First-principles data

Q: What does DFT (r2SCAN) give for tetragonal intermetallic MgNbRu2 (space group #123)?
A: The stiffness coefficient c11 is 356 GPa, the stiffness coefficient c12 is 123 GPa, the stiffness coefficient c13 is 101 GPa, the stiffness coefficient c33 is 249 GPa, the stiffness coefficient c44 is 67.3 GPa and the stiffness coefficient c66 is 100 GPa.